{"compound": "Na3CaFe2(PO4)3", "space_group": "C2/c", "method": "harmonic phonons (r²SCAN+U, with PBEsol+U's Born charges)", "lowest optical phonon frequency at Γ from r2SCAN+U (negative if imaginary) [cm-1]": 69, "ω_max(Γ) (r2SCAN+U, no LO-TO splitting) [cm-1]": 1144, "wavenumber of the softest cell-doubling mode from r²SCAN+U (negative when imaginary) [cm-1]": 42, "wavenumber of the largest imaginary mode at the r²SCAN+U level (written as negative, 0 if absent) [cm-1]": 0, "phonon ω_max (r2SCAN+U) [cm-1]": 1185, "r²SCAN+U mean phonon frequency ⟨ω⟩ [cm-1]": 420}
{"compound": "Li4CrV3O8", "space_group": "R-3m", "method": "r²SCAN+U, harmonic", "lowest optical phonon frequency at Γ from r2SCAN+U (negative if imaginary) [cm-1]": 196, "ω_max(Γ) (r2SCAN+U, no LO-TO splitting) [cm-1]": 597, "wavenumber of the softest cell-doubling mode from r²SCAN+U (negative when imaginary) [cm-1]": 87, "wavenumber of the largest imaginary mode at the r²SCAN+U level (written as negative, 0 if absent) [cm-1]": 0, "phonon ω_max (r2SCAN+U) [cm-1]": 683, "r²SCAN+U mean phonon frequency ⟨ω⟩ [cm-1]": 381}
{"compound": "BaNiO2", "space_group": "Cmcm", "method": "r²SCAN+U, harmonic", "lowest optical phonon frequency at Γ from r2SCAN+U (negative if imaginary) [cm-1]": 36, "ω_max(Γ) (r2SCAN+U, no LO-TO splitting) [cm-1]": 600, "wavenumber of the softest cell-doubling mode from r²SCAN+U (negative when imaginary) [cm-1]": 35, "wavenumber of the largest imaginary mode at the r²SCAN+U level (written as negative, 0 if absent) [cm-1]": 0, "phonon ω_max (r2SCAN+U) [cm-1]": 628, "r²SCAN+U mean phonon frequency ⟨ω⟩ [cm-1]": 301}
{"compound": "Ba3Mn7O10", "space_group": "Pmmm", "system": "element: O", "method": "harmonic phonons (r²SCAN+U, with PBEsol+U's Born charges)", "lowest optical phonon frequency at Γ from r2SCAN+U (negative if imaginary) [cm-1]": 43, "ω_max(Γ) (r2SCAN+U, no LO-TO splitting) [cm-1]": 560, "wavenumber of the softest cell-doubling mode from r²SCAN+U (negative when imaginary) [cm-1]": 23, "wavenumber of the largest imaginary mode at the r²SCAN+U level (written as negative, 0 if absent) [cm-1]": 0, "phonon ω_max (r2SCAN+U) [cm-1]": 566, "r²SCAN+U mean phonon frequency ⟨ω⟩ [cm-1]": 249}
{"compound": "KCoO2", "space_group": "I-42d", "method": "harmonic phonons (r²SCAN+U+rVV10, with PBEsol+U's Born charges)", "lowest optical phonon frequency at Γ from r2SCAN+U (negative if imaginary) [cm-1]": 116, "ω_max(Γ) (r2SCAN+U, no LO-TO splitting) [cm-1]": 717, "wavenumber of the softest cell-doubling mode from r²SCAN+U (negative when imaginary) [cm-1]": 20, "wavenumber of the largest imaginary mode at the r²SCAN+U level (written as negative, 0 if absent) [cm-1]": 0, "phonon ω_max (r2SCAN+U) [cm-1]": 729, "r²SCAN+U mean phonon frequency ⟨ω⟩ [cm-1]": 282}
{"compound": "ErCu3FeTi3O12", "space_group": "R-3", "system": "element: Er", "method": "harmonic phonons (r²SCAN+U, with PBEsol+U's Born charges)", "lowest optical phonon frequency at Γ from r2SCAN+U (negative if imaginary) [cm-1]": 26, "ω_max(Γ) (r2SCAN+U, no LO-TO splitting) [cm-1]": 741, "wavenumber of the softest cell-doubling mode from r²SCAN+U (negative when imaginary) [cm-1]": 35, "wavenumber of the largest imaginary mode at the r²SCAN+U level (written as negative, 0 if absent) [cm-1]": 0, "phonon ω_max (r2SCAN+U) [cm-1]": 763, "r²SCAN+U mean phonon frequency ⟨ω⟩ [cm-1]": 357}
{"compound": "ErCuO2", "space_group": "P63/mmc", "method": "r²SCAN+U, harmonic", "lowest optical phonon frequency at Γ from r2SCAN+U (negative if imaginary) [cm-1]": 28, "ω_max(Γ) (r2SCAN+U, no LO-TO splitting) [cm-1]": 734, "wavenumber of the softest cell-doubling mode from r²SCAN+U (negative when imaginary) [cm-1]": 19, "wavenumber of the largest imaginary mode at the r²SCAN+U level (written as negative, 0 if absent) [cm-1]": 0, "phonon ω_max (r2SCAN+U) [cm-1]": 734, "r²SCAN+U mean phonon frequency ⟨ω⟩ [cm-1]": 296}
{"compound": "BeCo2O4", "space_group": "Fd-3m", "method": "r²SCAN+U+rVV10, harmonic", "lowest optical phonon frequency at Γ from r2SCAN+U (negative if imaginary) [cm-1]": 263, "ω_max(Γ) (r2SCAN+U, no LO-TO splitting) [cm-1]": 725, "wavenumber of the softest cell-doubling mode from r²SCAN+U (negative when imaginary) [cm-1]": 163, "wavenumber of the largest imaginary mode at the r²SCAN+U level (written as negative, 0 if absent) [cm-1]": 0, "phonon ω_max (r2SCAN+U) [cm-1]": 807, "r²SCAN+U mean phonon frequency ⟨ω⟩ [cm-1]": 514}
{"compound": "BiNiO3", "space_group": "P-1", "system": "element: O", "method": "harmonic phonons (r²SCAN+U, with PBEsol+U's Born charges)", "lowest optical phonon frequency at Γ from r2SCAN+U (negative if imaginary) [cm-1]": 73, "ω_max(Γ) (r2SCAN+U, no LO-TO splitting) [cm-1]": 559, "wavenumber of the softest cell-doubling mode from r²SCAN+U (negative when imaginary) [cm-1]": 51, "wavenumber of the largest imaginary mode at the r²SCAN+U level (written as negative, 0 if absent) [cm-1]": 0, "phonon ω_max (r2SCAN+U) [cm-1]": 582, "r²SCAN+U mean phonon frequency ⟨ω⟩ [cm-1]": 306}
{"compound": "Mg3WO6", "space_group": "P2_1/c", "method": "r²SCAN+U, harmonic", "lowest optical phonon frequency at Γ from r2SCAN+U (negative if imaginary) [cm-1]": -67, "ω_max(Γ) (r2SCAN+U, no LO-TO splitting) [cm-1]": 812, "wavenumber of the softest cell-doubling mode from r²SCAN+U (negative when imaginary) [cm-1]": -61, "wavenumber of the largest imaginary mode at the r²SCAN+U level (written as negative, 0 if absent) [cm-1]": -67, "phonon ω_max (r2SCAN+U) [cm-1]": 822}
{"compound": "potassium ferrate(V)", "space_group": "Pnma", "method": "harmonic phonons (r²SCAN+U, with PBEsol+U's Born charges)", "lowest optical phonon frequency at Γ from r2SCAN+U (negative if imaginary) [cm-1]": -92, "ω_max(Γ) (r2SCAN+U, no LO-TO splitting) [cm-1]": 773, "wavenumber of the softest cell-doubling mode from r²SCAN+U (negative when imaginary) [cm-1]": -80, "wavenumber of the largest imaginary mode at the r²SCAN+U level (written as negative, 0 if absent) [cm-1]": -92, "phonon ω_max (r2SCAN+U) [cm-1]": 794}